DFT results

Q: What does r²SCAN give for SrScN2 in R-3m?
A: The net moment is 0.24 μB/atom.

Task: estimate the r2SCAN+rVV10 result for Ag₄LiSbO₄ in P2/c.
Answer: net moment 0.00 μB/atom

Q: What does r2SCAN+rVV10 give for Bi₂Mg₂Ca in P6₃/mmc?
A: The net moment is 0.00 μB/atom.

Q: What does r²SCAN give for Zn₂ThLa in P4/mmm (remark: the magnetic order is undecided)?
A: The net moment is 0.04 μB/atom.

Task: estimate the r²SCAN result for CsPdH3 in P63/mmc.
Answer: net moment 0.00 μB/atom

Q: What does r²SCAN give for HgSnB₂O₆ in R3̄?
A: The net moment is 0.00 μB/atom.

Task: estimate the PBEsol result for RuTh₃ in Cmcm.
Answer: net moment 0.00 μB/atom

Task: estimate the r2SCAN+rVV10 result for Ga₇Sb₅Se₂I₂ in Imm2.
Answer: net moment 0.00 μB/atom

Task: estimate the PBEsol result for Ir₂LaGe₂ in I4/mmm.
Answer: net moment 0.00 μB/atom

Q: What does r²SCAN give for Ga₅Ca₅Si₃H₂ in R3m?
A: The net moment is 0.00 μB/atom.

Q: What does r²SCAN give for NiSi₂P₃ in Cm?
A: The net moment is 0.00 μB/atom.

Q: What does r2SCAN+D4 give for RhOCl in Pmmn?
A: The net moment is 0.00 μB/atom.

Task: estimate the r2SCAN+rVV10 result for YCs₃Sb₂O₆ in P3̄m1.
Answer: net moment 0.00 μB/atom

Q: What does r2SCAN+rVV10 give for In₂HgSe₂ in P6₃/mmc?
A: The net moment is 0.00 μB/atom.

Task: estimate the r²SCAN result for SnNiLa in Pnma.
Answer: net moment 0.00 μB/atom

Task: estimate the r²SCAN result for RuCeSi in P4/nmm (remark: the magnetic order is undecided).
Answer: net moment 0.42 μB/atom

Task: estimate the r²SCAN result for MoSc₂ in I4/mmm.
Answer: net moment 0.00 μB/atom

Task: estimate the r2SCAN+rVV10 result for BiSiF₆ in C2/m.
Answer: net moment 0.00 μB/atom

Q: What does r²SCAN give for ordered Hf₀.₅Zr₀.₅Tc in Fm3̄m?
A: The net moment is 0.00 μB/atom.

Q: What does HSE06 give for LaSr₂P₂H in P3̄m1?
A: The net moment is 0.00 μB/atom.

Q: What does r2SCAN+rVV10 give for Au₃AgO₆ in I4₁/a?
A: The net moment is 0.00 μB/atom.

Q: What does r2SCAN+rVV10 give for InSb2S4I in C2/m?
A: The net moment is 0.00 μB/atom.

Task: estimate the r²SCAN result for Zn₆Ge₃Se₅S₇ in Cm.
Answer: net moment 0.00 μB/atom

Q: What does r²SCAN give for SrGeB₂O₆ in P1?
A: The net moment is 0.00 μB/atom.